DFT results

Compound, System, Method, Remark, Molecular adsorption energy (negative if bound) [eV]
clean Mo(110) surface, "Mo(CO)6 adsorbed on a full inhibitor layer of 1,2,4-triazole (bound by triazole → C2H3N3*; 2.6 per nm²), less one molecule per cell,, 1.54 nm² cell", r2SCAN+rVV10, not checked against measurements; the adsorbed molecule has taken so much charge that it has all but reacted, -4.20
"native cobalt oxide, modelled as wurtzite CoO(0001) with 5.7 bridging OH/nm²", "HfCl4 adsorbed on a full inhibitor layer of (dimethylamino)trimethylsilane (bound by SiMe3(NMe2) + H* → SiC3H9* + C2H7N; 2.8 per nm²), 1.40 nm² cell", rev-vdW-DF2//r2SCAN+rVV10, not checked against measurements; this method nearly closes the oxide's gap, -0.29
bare TiN(100), "dicarbonyl(methylcyclopentadienyl)(nitrosyl)molybdenum adsorbed on a full inhibitor layer of aniline (bound by aniline → C6H6N* + ½ H2; 4.5 per nm²), 1.78 nm² cell", optB88-vdW//r2SCAN+rVV10, not checked against measurements; its electronic state is in doubt, -0.62
bare W(110), "tetrakis(dimethylamido)hafnium adsorbed on a full inhibitor layer of benzenethiol (bound by PhSH → C6H5S* + ½ H2; 2.0 per nm²), less one molecule per cell,, 1.48 nm² cell", r2SCAN+rVV10, not checked against measurements, -2.33
clean Ru(0001) surface, "bis(cyclopentadienyl)dimethylhafnium adsorbed on a full inhibitor layer of acetic acid (bound by AcOH → C2H3O2* + ½ H2; 7.6 per nm²), less one molecule per cell,, 1.57 nm² cell", r2SCAN+rVV10, not checked against measurements, -0.50
a-SiO₂ with a surface OH coverage of 4.1 per nm², "H2O adsorbed on a full inhibitor layer of trimethoxy(phenyl)silane (bound by SiPh(OMe)3 + H* → SiC8H11O2* + CH4O; 2.1 per nm²), 1.45 nm² cell", optB88-vdW//r2SCAN+rVV10, r2SCAN+rVV10 missed its lab check on layers' densities and losses; one patch of a glass that a learned potential made; the slab has a lower form, -0.75
"amorphous WO₃ with an OH density of 4.1 nm⁻², as a model of native W oxide", "H2 adsorbed on a full inhibitor layer of ethanol (bound by EtOH + OH* → C2H5O* + H2O; 3.4 per nm²), 1.46 nm² cell", optB88-vdW//r2SCAN+rVV10, r2SCAN+rVV10 missed its lab check on layers' densities and losses; one patch of a glass that a learned potential made, -0.14
a-Al₂O₃ with a surface OH coverage of 7.2 per nm², "MoO2Cl2 adsorbed on a full inhibitor layer of octylphosphonic acid (bound by OctPO3H2 → OctPO3H2*; 4.5 per nm²), 1.11 nm² cell", r2SCAN+rVV10, not checked against measurements; one patch of a glass that a learned potential made; the reference layer relaxed to a lower form; the slab has a lower form, -0.44
hydroxylated monoclinic HfO₂(1̄11) slab with a terminal OH density of 2.3 nm⁻² and a bridging OH density of 2.3 nm⁻², "Mo(CO)6 adsorbed, 1.31 nm² cell", HSE06-D3(BJ)//r2SCAN+rVV10, not checked against measurements, -0.98
amorphous Si₃N₄ functionalized with fluorine at 4.3 atoms/nm² and NH at 4.3 groups/nm², "(1-ethyl-1,4-cyclohexadiene)(ethylbenzene)ruthenium adsorbed, 1.16 nm² cell", ωB97M-V//r2SCAN+rVV10, not checked against measurements; crowded by its periodic images; one patch of a glass that a learned potential made; the slab has a lower form, -1.11
clean Cu(111) surface, "(ethylcyclopentadienyl)(pyrrolyl)ruthenium adsorbed on a full inhibitor layer of aniline (bound by aniline → C6H6N* + ½ H2; 5.4 per nm²), 1.48 nm² cell", optB88-vdW//r2SCAN+rVV10, not checked against measurements, -0.67
(3 OH + 1 H₂O) per 4 top Ga atoms on GaN(0001), "tricarbonyl(trimethylenemethane)ruthenium adsorbed, 1.05 nm² cell", rev-vdW-DF2//r2SCAN+rVV10, not checked against measurements; the polar slab has an unscreened field; the slab has a lower form, -0.42
amorphous MoO3 with 4.1 OH per nm² (a model of molybdenum's native oxide), "MoCl5 adsorbed on a full inhibitor layer of acetic acid (bound by AcOH + OH* → C2H3O2* + H2O; 4.1 per nm²), less one molecule per cell,, 1.46 nm² cell", HSE06-D3(BJ)//r2SCAN+rVV10, not checked against measurements; a structure isn't fully relaxed; one patch of a glass that a learned potential made; the reference layer relaxed to a lower form, -0.87
bare (110) face of NiAl, "tetrakis(ethylmethylamido)hafnium adsorbed, 0.92 nm² cell", r2SCAN+rVV10, not checked against measurements; crowded by its periodic images, -2.20
bare C54 TiSi₂(001) surface, "(2,4-dimethylpentadienyl)(ethylcyclopentadienyl)ruthenium adsorbed, 1.57 nm² cell", r2SCAN+rVV10, not checked against measurements; the adsorbed molecule has a nearly broken bond; the slab has a lower form, -2.88